With r2SCAN+rVV10, we obtain for PbThCl14 (P1) a formation enthalpy of -1.08 eV/atom.